According to PBEsol, L10 FeNi (P4/mmm, #123) (uniaxial [100] strain of +3%, laterally clamped) has a minimum optical phonon frequency ω_min at the Γ point (imaginary modes negative) of 204.9 cm-1.

At the PBEsol level, MoHfSi (Fmmm, #69) shows a minimum optical phonon frequency ω_min at the Γ point (imaginary modes negative) of 116.1 cm-1, an electron-phonon coupling strength λ of 0.589 and an electron mean free path λ (300 K) of 3.123 nm.

According to PET-OMat-S (machine-learned potential), Ca4PCl5 (C2/m, #12) has a minimum optical phonon frequency ω_min at the Γ point (imaginary modes negative) of 61.14 cm-1.

According to r²SCAN, MoVTa2 (Fm-3m, #225) has a minimum optical phonon frequency ω_min at the Γ point (imaginary modes negative) of 148.7 cm-1.